First-principles data

InAuCs2Br6 (P4/mmm), on the lattice of Cs2AuInI6
functional: DFT (PBE)
remark: doubtful
density of states within about 0.2 eV of the Fermi level: 0.103 states/eV per atom

AlRuLi2 (F-43m)
functional: DFT (r2SCAN)
density of states within about 0.2 eV of the Fermi level: 0.360 states/eV per atom
mean Fermi velocity: 5.893 10⁵ m/s

CrReS6 (P4/m), at 10 GPa
functional: DFT (r2SCAN)
density of states within about 0.2 eV of the Fermi level: 0.394 states/eV per atom

ZrHfCd2O6 (P4/mmm)
functional: r2SCAN+rVV10
remark: doubtful
density of states within about 0.2 eV of the Fermi level: 0.037 states/eV per atom

TaVO4 (Cmmm), at 15 GPa
functional: PW91
density of states within about 0.2 eV of the Fermi level: 0.547 states/eV per atom
spin polarisation near the Fermi level: 91.77 %
largest spin moment on one atom: 1.697 μB

NbSiC2 (R3m)
functional: r2SCAN+rVV10
density of states within about 0.2 eV of the Fermi level: 0.442 states/eV per atom
mean Fermi velocity: 3.436 10⁵ m/s

AgCu2AuSn2 (I4mm), at 1.5 GPa
functional: DFT (LDA)
density of states within about 0.2 eV of the Fermi level: 0.309 states/eV per atom

TaTi3Si4 (Pmmm), -2% uniaxial strain along [001]
functional: DFT (PBEsol)
density of states within about 0.2 eV of the Fermi level: 0.611 states/eV per atom
energy relative to the unstrained cell: 2.891 meV/atom
uniaxial stress, positive in tension: -3.055 GPa

TcOsO6 (P4/mmm), +1.5% uniaxial strain along [001]
functional: DFT (PBEsol)
density of states within about 0.2 eV of the Fermi level: 0.302 states/eV per atom
energy relative to the unstrained cell: 4.946 meV/atom
uniaxial stress, positive in tension: 8.196 GPa

K2ZrMoS6 (P4/mmm), at 6 GPa
functional: LAK
remark: doubtful
density of states within about 0.2 eV of the Fermi level: 0.375 states/eV per atom

Al2NiPt (P4/mmm)
functional: DFT (r2SCAN)
density of states within about 0.2 eV of the Fermi level: 0.363 states/eV per atom
mean Fermi velocity: 7.937 10⁵ m/s

white tin (elemental tin)
functional: DFT (PBEsol)
density of states within about 0.2 eV of the Fermi level: 0.468 states/eV per atom
mean Fermi velocity: 12.92 10⁵ m/s

B20 MnSi (P213), +1% biaxial strain in the (001) plane
functional: revTPSS
density of states within about 0.2 eV of the Fermi level: 0.528 states/eV per atom
spin polarisation near the Fermi level: -71.62 %
largest spin moment on one atom: 1.060 μB
experimental value: unstrained MnSi (B20, P213): ordered moment = 0.4 μB (for Mn, approximate, helical ordered state)

Zr2Ge2TeO (P4mm), at 10 GPa
functional: TPSS
remark: doubtful: the average over energy may be far from the value at the Fermi level itself, and can even change the other way
density of states within about 0.2 eV of the Fermi level: 0.158 states/eV per atom

NbO (niobium(II) oxide) (Pm-3m)
functional: DFT (PBE)
density of states within about 0.2 eV of the Fermi level: 0.382 states/eV per atom
shear modulus (Hill average): 150.8 GPa
Young's modulus (Hill average): 375.0 GPa
elastic constant C11: 533.1 GPa
elastic constant C12: 99.39 GPa
elastic constant C44: 117.8 GPa

ReWSe3Te, nanosheet
functional: DFT (PBE)
density of states within about 0.2 eV of the Fermi level: 0.437 states/eV per atom

Al2Hf3Ba3 (P-4m2), at 6 GPa
functional: WC
density of states within about 0.2 eV of the Fermi level: 1.144 states/eV per atom

Ru2V3Nb3 (R3m)
functional: revPBE
density of states within about 0.2 eV of the Fermi level: 0.664 states/eV per atom

Ga3Sb2PAs4 (R3m), on the lattice of Ga3Al2PAs4
functional: PBE+D3(BJ)
density of states within about 0.2 eV of the Fermi level: 0.426 states/eV per atom

SnGe (P63/mmc)
functional: DFT (r2SCAN)
remark: doubtful
density of states within about 0.2 eV of the Fermi level: 0.442 states/eV per atom

VTaH (Cm), -1% biaxial strain in the (001) plane
functional: optB88-vdW
density of states within about 0.2 eV of the Fermi level: 0.641 states/eV per atom
mean Fermi velocity: 4.285 10⁵ m/s
energy relative to the unstrained cell: 1.139 meV/atom
mean in-plane stress, positive in tension: -1.821 GPa

BAlAsSb (Pmm2), +1.5% uniaxial strain along [010]
functional: PBEsol+D3(BJ)
density of states within about 0.2 eV of the Fermi level: 0.089 states/eV per atom
energy relative to the unstrained cell: 1.975 meV/atom
uniaxial stress, positive in tension: 2.013 GPa

MoTiS2Se2, nanosheet
functional: DFT (PBEsol)
density of states within about 0.2 eV of the Fermi level: 0.498 states/eV per atom

hexagonal tungsten mononitride (P-6m2), +1.5% uniaxial strain along [11-20]
functional: DFT (LDA)
density of states within about 0.2 eV of the Fermi level: 0.515 states/eV per atom
mean Fermi velocity: 6.971 10⁵ m/s